Q: What does r²SCAN-D4//ωB97X-D3(BJ) give for the product adduct of the vapor-phase abstraction step MoOF4 + SiCl3 → MoOF3 + SiCl3F (doublet state) (remark: not checked against measurements)?
A: The H_rel (298 K, separated reactants as zero) is -199.0 kJ/mol.

Task: estimate the PW6B95-D3(BJ)//ωB97X-D3(BJ) result for the reactant complex of the gas-phase protolysis Si(CH3)3(N(CH3)2) + HCl → SiCl(CH3)3 + HN(CH3)2 (calculated as a singlet) (remark: not checked against measurements).
Answer: H_rel (298 K, separated reactants as zero) -46.1 kJ/mol

Q: What does r²SCAN-D4//ωB97X-D3(BJ) give for the product complex of the gas-phase silylation MoO2(acac)2 + Si2H6 → MoO2(SiH3)(acac) + SiH3OC(CH3)(CHC(CH3)(O)) (singlet; acac: acetylacetonate) (remark: not checked against measurements)?
A: The H_rel (298 K, separated reactants as zero) is 33.4 kJ/mol.

Task: estimate the PW6B95-D3(BJ)//ωB97X-D3(BJ) result for the reactant complex of the gas-phase abstraction Ir(EtCp)(cod) + OH → Ir(cyclo[C(CH2CH2)CHCHCHCH])(cod) + H2O (doublet; cod: 1,5-cyclooctadiene) (remark: not checked against measurements).
Answer: H_rel (298 K, separated reactants as zero) -58.7 kJ/mol

Q: What does PW6B95-D3(BJ)//ωB97X-D3(BJ) give for the post-reaction complex for the gas-phase ligand metathesis RhCl(CO)2 + Si2H6 → RhH(CO)2 + SiH3SiH2Cl (calculated as a singlet) (remark: not checked against measurements)?
A: The H_rel (298 K, separated reactants as zero) is -142.1 kJ/mol.

Q: What does PW6B95-D3(BJ)//ωB97X-D3(BJ) give for the association complex formed by MoO2Cl2 and AlH3 in the gas phase before they exchange ligands to yield MoH(O)2Cl and AlH2Cl (calculated as a singlet) (remark: not checked against measurements)?
A: The H_rel (298 K, separated reactants as zero) is -116.6 kJ/mol.

Task: estimate the r²SCAN-D4//ωB97X-D3(BJ) result for the pre-reaction complex of the gas-phase oxidative addition RhCl(PF3)2 + Si2H6 → Rh(SiH3)2Cl(PF3)2 (calculated as a singlet) (remark: not checked against measurements).
Answer: H_rel (298 K, separated reactants as zero) -95.9 kJ/mol

Q: What does PW6B95-D3(BJ)//ωB97X-D3(BJ) give for the product complex of the gas-phase silylation Rh(acac)3 + SiH4 → Rh(SiH3)(acac)2 + Hacac (singlet; Hacac: acetylacetone (enol), acac: acetylacetonate) (remark: not checked against measurements)?
A: The H_rel (298 K, separated reactants as zero) is -38.5 kJ/mol.

Q: What does r²SCAN-D4//ωB97X-D3(BJ) give for the reactant complex of the gas-phase abstraction Ru(EtCp)2 + CH3 → Ru(cyclo[C(CH2CH2)CHCHCHCH])(EtCp) + CH4 (doublet) (remark: not checked against measurements)?
A: The H_rel (298 K, separated reactants as zero) is -2.8 kJ/mol.

Task: estimate the ωB97M-V//ωB97X-D3(BJ) result for an intermediate of the gas-phase ligand exchange ZrCl4 + AlH(CH3)2 → ZrHCl3 + Al(CH3)2Cl (singlet, with both the old and the new bonds) (remark: not checked against measurements).
Answer: H_rel (298 K, separated reactants as zero) -94.2 kJ/mol

Q: What does ωB97M-V//ωB97X-D3(BJ) give for the post-reaction complex for the gas-phase ligand metathesis NbCl5 + AlI3 → NbCl4I + AlClI2 (calculated as a singlet) (remark: not checked against measurements)?
A: The H_rel (298 K, separated reactants as zero) is -91.6 kJ/mol.

Task: estimate the r²SCAN-D4//ωB97X-D3(BJ) result for the pre-reactive complex in the gas-phase reaction of WCl5 with Si(OCH3)(OSiH3)3 to give W(CH3O)Cl4 and SiCl(OSiH3)3 (doublet; second reactant: a molecular model of a methoxy group; surface modeled: silica) (remark: not checked against measurements; strong spin-orbit coupling is left out).
Answer: H_rel (298 K, separated reactants as zero) -68.4 kJ/mol

Q: What does PW6B95-D3(BJ)//ωB97X-D3(BJ) give for the reactant complex of the gas-phase protolysis NbF5 + H2O2 → Nb(OOH)F4 + HF (singlet) (remark: not checked against measurements)?
A: The H_rel (298 K, separated reactants as zero) is -66.4 kJ/mol.

Q: What does r²SCAN-D4//ωB97X-D3(BJ) give for the reactant complex of the gas-phase abstraction Ni(tmeda)Cl2 + SiH3 → Ni(tmeda)Cl + SiH3Cl (doublet; tmeda: tetramethylethylenediamine) (remark: not checked against measurements)?
A: The H_rel (298 K, separated reactants as zero) is -129.2 kJ/mol.

Task: estimate the PW6B95-D3(BJ)//ωB97X-D3(BJ) result for the product complex of the gas-phase protolysis Ru(EtCp)2 + HI → Ru(EtCp)I + EtCpH (singlet; EtCpH: 1-ethylcyclopentadiene) (remark: not checked against measurements).
Answer: H_rel (298 K, separated reactants as zero) 4.2 kJ/mol

Q: What does ωB97M-V//ωB97X-D3(BJ) give for the reactant complex of the gas-phase protolysis MoO2Br2 + (CH3)2NNH2 → MoO2(CH3N(CH3)NH)Br + HBr (singlet) (remark: not checked against measurements)?
A: The H_rel (298 K, separated reactants as zero) is -83.9 kJ/mol.